Task: estimate the r²SCAN result for an H atom (of a hydroxyl; nearest O at 0.975 and 2.09 Å; its O has Zn at 2.04 Å (which has 6 O), Zn at 2.06 Å (4 O), In at 2.24 Å (6 O)) at interstitial H (charge +1; as a hydroxyl; nearest metals Zn at 2.4 Å, Zn at 2.5 Å, Ga at 2.6 Å, In at 2.8 Å and Zn at 2.8 Å) in amorphous InGaZnO4 (cooled at 270 K/ps) (remark: such values missed their lab check, which had only other elements; a learned potential made the glass; includes a lasting rearrangement of the glass).
Answer: ²H quadrupole coupling C_Q (eQV_zz/h) 0.267 MHz and quadrupolar asymmetry parameter η_Q 0.03

Q: What does HSE06 on r²SCAN geometries give for an H atom (neighbours Zn at 1.66 Å (which has 3 O), Zn at 1.67 Å (3 O); nearest O at 2.29 and 2.61 Å) at interstitial H (charge -1; as H on metal; nearest metals Zn at 1.7 Å, Zn at 1.7 Å, In at 2.7 Å, In at 3.0 Å and Zn at 3.0 Å) in amorphous In-Zn mixed oxide with a molar In-to-Zn ratio of 1:5 (remark: such values missed their lab check, which had only other elements; a learned potential made the glass; usually not the lowest form at this charge)?
A: The ²H quadrupole coupling C_Q (eQV_zz/h) is 0.069 MHz and the quadrupolar asymmetry parameter η_Q is 0.45.

Q: What does LAK on r²SCAN geometries give for an H atom (neighbours In at 1.83 Å (which has 4 O), In at 2.20 Å (5 O); nearest O at 2.83 and 2.92 Å) at an O vacancy holding one H (charge +1; as H on metal; the missing O was bonded to 3 In; nearest metals In at 2.1 Å, In at 2.3 Å, In at 3.1 Å, In at 3.7 Å and In at 3.9 Å) in amorphous-phase In2O3 (remark: such values missed their lab check, which had only other elements; a learned potential made the glass; includes a lasting rearrangement of the glass)?
A: The ²H quadrupole coupling C_Q (eQV_zz/h) is 0.042 MHz and the quadrupolar asymmetry parameter η_Q is 0.51.

Task: estimate the HSE06 on r²SCAN geometries result for an H atom (neighbours In at 1.79 Å (which has 4 O), In at 2.06 Å (5 O); nearest O at 2.52 and 2.55 Å) at interstitial H (charge -1; as H on metal; nearest metals In at 1.8 Å, In at 2.1 Å, Zn at 2.6 Å, Ga at 3.1 Å and In at 3.2 Å) in amorphous In-Ga-Zn oxide (In:Ga:Zn = 3:1:2) (remark: such values missed their lab check, which had only other elements; a learned potential made the glass; usually not the lowest form at this charge).
Answer: ²H quadrupole coupling C_Q (eQV_zz/h) 0.056 MHz and quadrupolar asymmetry parameter η_Q 0.31

Q: What does HSE06 on r²SCAN geometries give for an H atom (neighbours Zn at 1.59 Å (which has 2 O), In at 2.33 Å (5 O); nearest O at 2.84 and 2.86 Å) at an O vacancy holding two H (charge +2; as one H on metal and a hydroxyl; the missing O was bonded to 1 In and 2 Zn; nearest metals Zn at 1.9 Å, In at 2.2 Å, Zn at 2.4 Å, In at 3.1 Å and Zn at 3.6 Å) in amorphous In-Ga-Zn oxide (In:Ga:Zn = 2:1:3) (remark: such values missed their lab check, which had only other elements; a learned potential made the glass)?
A: The ²H quadrupole coupling C_Q (eQV_zz/h) is 0.064 MHz and the quadrupolar asymmetry parameter η_Q is 0.10.

Task: estimate the LAK on r²SCAN geometries result for an H atom (of a hydroxyl; nearest O at 0.985 and 1.72 Å; its O has Zn at 2.04 Å (which has 5 O), In at 2.13 Å (6 O), In at 2.47 Å (4 O)) at interstitial H (charge -1; as a hydroxyl; nearest metals Zn at 2.4 Å, In at 2.5 Å, In at 2.6 Å, In at 2.9 Å and In at 3.1 Å) in amorphous In-Ga-Zn oxide (In:Ga:Zn = 5:1:3) (remark: such values missed their lab check, which had only other elements; a learned potential made the glass; it may ionize in a larger cell; metals trap two of the electrons, and in HSE06 such forms are almost never as stable as charge +1; includes a lasting rearrangement of the glass).
Answer: ²H quadrupole coupling C_Q (eQV_zz/h) 0.233 MHz and quadrupolar asymmetry parameter η_Q 0.07

Q: What does LAK on r²SCAN geometries give for an H atom (neighbours Ga at 1.62 Å (which has 4 O), Ga at 1.83 Å (4 O); nearest O at 2.58 and 2.58 Å) at an O vacancy holding two H (charge 0; as two H on metals; the missing O was bonded to 3 Ga; nearest metals Ga at 1.8 Å, Ga at 1.8 Å, Ga at 2.5 Å, Ga at 3.1 Å and Ga at 3.5 Å) in amorphous-phase Ga2O3 (remark: such values missed their lab check, which had only other elements; a learned potential made the glass)?
A: The ²H quadrupole coupling C_Q (eQV_zz/h) is 0.090 MHz and the quadrupolar asymmetry parameter η_Q is 0.15.

Q: What does HSE06 on r²SCAN geometries give for an H atom (of a hydroxyl; nearest O at 1.002 and 1.61 Å; its O has Zn at 1.98 Å (which has 5 O), Zn at 2.05 Å (4 O), In at 2.33 Å (6 O)) at interstitial H (charge +1; as a hydroxyl; nearest metals Zn at 2.2 Å, Zn at 2.4 Å, Zn at 2.5 Å, Ga at 2.5 Å and In at 2.7 Å) in amorphous phase of In-Ga-Zn-O with 1:1:2 cation stoichiometry (remark: such values missed their lab check, which had only other elements; a learned potential made the glass)?
A: The ²H quadrupole coupling C_Q (eQV_zz/h) is 0.186 MHz and the quadrupolar asymmetry parameter η_Q is 0.03.

Q: What does HSE06 on r²SCAN geometries give for an H atom (neighbours Ga at 1.67 Å (which has 4 O), Ga at 1.70 Å (4 O); nearest O at 2.23 and 2.38 Å) at an O vacancy holding one H (charge -1; as H on metal; the missing O was bonded to 2 In and 2 Ga; nearest metals Ga at 2.0 Å, In at 2.1 Å, In at 2.2 Å, Ga at 2.2 Å and In at 3.5 Å) in amorphous phase of In-Ga-Zn-O with 3:2:1 cation stoichiometry (remark: such values missed their lab check, which had only other elements; a learned potential made the glass; metals trap two of the electrons, and in HSE06 such forms are almost never as stable as charge +1)?
A: The ²H quadrupole coupling C_Q (eQV_zz/h) is 0.062 MHz and the quadrupolar asymmetry parameter η_Q is 0.73.

Q: What does r²SCAN give for an H atom (of a hydroxyl; nearest O at 0.971 and 2.51 Å; its O has In at 2.17 Å (which has 5 O), In at 2.20 Å (6 O), In at 2.31 Å (6 O)) at interstitial H (charge -1; as a hydroxyl; nearest metals In at 2.5 Å, In at 2.6 Å, In at 2.8 Å, In at 2.8 Å and Zn at 3.4 Å) in amorphous phase of In-Ga-Zn-O with 10:1:1 cation stoichiometry (remark: such values missed their lab check, which had only other elements; a learned potential made the glass; it may ionize in a larger cell; metals trap two of the electrons, and in HSE06 such forms are almost never as stable as charge +1)?
A: The ²H quadrupole coupling C_Q (eQV_zz/h) is 0.285 MHz and the quadrupolar asymmetry parameter η_Q is 0.01.

Q: What does HSE06 on r²SCAN geometries give for an H atom (neighbours Zn at 1.61 Å (which has 3 O), In at 2.17 Å (5 O); nearest O at 2.42 and 2.53 Å) at interstitial H (charge -1; as H on metal; nearest metals Zn at 1.6 Å, In at 2.2 Å, Ga at 2.2 Å, Ga at 3.3 Å and Zn at 3.6 Å) in amorphous phase of In-Ga-Zn-O with 1:2:1 cation stoichiometry (remark: such values missed their lab check, which had only other elements; a learned potential made the glass; usually not the lowest form at this charge; includes a lasting rearrangement of the glass)?
A: The ²H quadrupole coupling C_Q (eQV_zz/h) is 0.064 MHz and the quadrupolar asymmetry parameter η_Q is 0.31.

Task: estimate the LAK on r²SCAN geometries result for an H atom (neighbours Ga at 1.60 Å (which has 3 O), In at 2.14 Å (5 O); nearest O at 2.54 and 2.58 Å) at interstitial H (charge -1; as H on metal; nearest metals Ga at 1.6 Å, In at 2.1 Å, Ga at 2.9 Å, Ga at 3.3 Å and Ga at 3.7 Å) in amorphous phase of In-Ga-Zn-O with 2:1:1 cation stoichiometry (remark: such values missed their lab check, which had only other elements; a learned potential made the glass; usually not the lowest form at this charge; includes a lasting rearrangement of the glass).
Answer: ²H quadrupole coupling C_Q (eQV_zz/h) 0.068 MHz and quadrupolar asymmetry parameter η_Q 0.29